DFT results

PET-MAD-S 1.6 (machine-learned potential) predicts that triclinic Cu8GaAl2 (space group P-1) has a Voigt–Reuss–Hill shear modulus of 43.58 GPa, an aggregate Young's modulus Y (VRH) of 117.4 GPa, a VRH Poisson's ratio of 0.346, a polycrystalline P-wave velocity of 4.874 km/s, a transverse sound velocity vt of the polycrystalline aggregate of 2.363 km/s and an elastic Debye temperature θD of 343.2 K.
GGA-PBEsol predicts that ZrSe (space group Cmcm) has a DOS near EF (about ±0.4 eV) of 0.377 states/eV per atom, a Voigt–Reuss–Hill shear modulus of 80.57 GPa, an aggregate Young's modulus Y (VRH) of 200.5 GPa, a VRH Poisson's ratio of 0.244, a polycrystalline P-wave velocity of 5.698 km/s and a transverse sound velocity vt of the polycrystalline aggregate of 3.315 km/s.
PET-OMat-S (machine-learned potential) gives an Er substitutional on Cd in rock salt CdSe (1 in every 16 substituted) a substitution energy of -3.36 eV.
r2SCAN+SOC predicts that the monoclinic ScBiS3(100) surface (space group P21/m) (6.1-Å-thick slab) (remark: doubtful: it includes the strain energy of another functional's geometry) has a surface energy σ of 0.38 J m-2.
GGA-PBEsol predicts that the tetragonal Rh2AgZn3(101) surface (space group P4/mmm) (11.5-Å-thick slab) has a DOS near EF (about ±0.2 eV) of 0.396 states/eV per atom.
MS-PBEl predicts that Hf3TaSe8 (space group P-3m1) has a DOS near EF (about ±0.4 eV) of 0.237 states/eV per atom.
BEEF-vdW predicts that a Fe substitutional on Nb in hexagonal Nb3S4 (space group P63/m) (x_Fe = 8.33%) has a DOS near EF (about ±0.4 eV) of 0.432 states/eV per atom, a spin polarization near the Fermi level of -1.81 %, a total spin moment ms of the cell of 2.418 μB and a maximum local spin moment of 2.658 μB.
GGA-PBEsol predicts that a (110) film of MgPdAuZn (about 13 Å thick, with Ag for the outermost Au) has a work function of 4.34 eV.
r2SCAN+SOC gives the monoclinic V3PtN(100) surface (space group C2/m) (8.8-Å-thick slab) a DOS near EF (about ±0.2 eV) of 0.881 states/eV per atom.
GGA-PBEsol predicts that tetragonal Y4ScSb5 (space group I4/m) has a min. optical phonon freq. at Γ (imag. as negative) of 65.29 1/cm.
MACE-MPA-0 (machine-learned potential) gives orthorhombic Nb2Co3Cu (space group Ama2) a formation energy from the elements of -0.10 eV/atom.
HSE predicts that the hexagonal TiPdIn(10-10) surface (space group P-62m) (17.6-Å-thick slab) has a DOS near EF (about ±0.2 eV) of 0.248 states/eV per atom, a spin polarization near the Fermi level of 9.27 % and a maximum local spin moment of 0.978 μB.
rev-vdW-DF2 gives a neutral Ir vacancy in TaIrRh (space group P63/mmc) (36-atom cell) a DOS near EF (about ±0.4 eV) of 0.598 states/eV per atom.
r2SCAN+D3(BJ)-ATM predicts that the tetragonal Sc2As(001) surface (space group P4/nmm) (14.8-Å-thick slab) has a work function of 2.49 eV.
r2SCAN+D3(BJ) gives a sheet of Hf2Zr2S5Te3 (space group Pm) (1 layer) an energy of cleavage of 0.31 J m-2.
vdW-DF3-opt2 predicts that tetragonal Ti5RhSb2 (space group I4/mcm) has a DOS near EF (about ±0.4 eV) of 1.274 states/eV per atom.
r2SCAN+SOC gives tetragonal Mg5AgSn4 (space group P4/mmm) (remark: doubtful) a DOS near EF (about ±0.4 eV) of 0.404 states/eV per atom.
r²SCAN predicts that tetragonal Ta4Nb4Mo (space group I4/mmm) has a DOS near EF (about ±0.2 eV) of 1.187 states/eV per atom.
r²SCAN gives Sn substituting for Ga (next to 6 Mg and 3 Sc) in MgScGa (space group P31m) (1 in 9) a substitution energy of 0.37 eV.
HISS gives the alpha-LiAlSi2O6(001) surface (9.8-Å-thick slab) an EA of 2.05 eV.
r²SCAN gives a neutral La monovacancy (site 4 of 5) in tetragonal MgLa14Bi (space group P4/mmm) (periodic cell with 32 atoms) a DOS near EF (about ±0.4 eV) of 1.429 states/eV per atom.
GGA-PBEsol predicts that monoclinic Au3Ag2CuIn2 (space group Cm) has a bulk modulus B of 110 GPa.
LAK predicts that a Rh substitutional on Co in tetragonal Zr4CoP (space group P4/mcc) (1 in every 4 substituted) has a DOS near EF (about ±0.4 eV) of 0.881 states/eV per atom.
r²SCAN gives a film with its surfaces parallel to the (010) planes of Ca2VO4 (slab thickness of about 14 Å, surface indexed in the ordered cell) a magnetic moment of 0.14 μB per atom.
rev-vdW-DF2 predicts that a B substitutional on Sn in 4H-SnS2 (1 in every 8 substituted) has a total spin moment ms of the cell of 1.001 μB and a maximum local spin moment of 0.203 μB.
r²SCAN gives the rhombohedral HfTi2C2(11-20) surface (space group R-3m) (7.9-Å-thick slab) a surface energy σ of 2.93 J m-2.
r²SCAN predicts that K substituting for Cs in Cs2NbClI5 (space group I4mm) (25% K) has a lattice parameter a of 8.269 angstrom, a unit-cell parameter c of 11.05 angstrom, an average distance from the dopant site to its 12 nearest neighbors of 4.024 angstrom and a relative change in mean atomic volume of -1.887 %.
r2SCAN+rVV10 predicts that the monoclinic CaZn3Ge2(100) surface (space group C2/m) (7.2-Å-thick slab) has a surface energy σ of 0.98 J m-2.
r²SCAN gives the tetragonal V5RhPt4(110) surface (space group P4/mmm) (3.8-Å-thick slab) a work function of 4.67 eV.
GGA-PBEsol gives Ti5S4 (space group I4/m) a min. optical phonon freq. at Γ (imag. as negative) of 144.5 1/cm.
PET-MAD-S 1.6 (machine-learned potential) gives trigonal As2PS6 (space group P-31m) (remark: doubtful: it includes the strain energy of another functional's geometry) a formation energy from the elements of -0.05 eV/atom.
TASK gives a freestanding sheet of monoclinic Mg2BrI3 (space group Pm) (2 ML) a VBM depth below vacuum of 6.80 eV.